DFT results

Within DFT-PBE, Cu3AgCl4 (space group P-43m) is found to have a hole effective mass (harmonic mean over directions) of 0.805 m₀, a polycrystalline shear modulus in the Voigt-Reuss-Hill approximation of 7.69 GPa, a Young's modulus (Voigt–Reuss–Hill average) of 21.76 GPa, a largest normal-mode wavenumber at the simulation cell's Brillouin-zone center of 219.7 1/cm, an E_mix (ref. CuCl and AgCl, both F4̄3m) of 8.891 meV atom⁻¹ and a VRH Poisson's ratio of 0.415.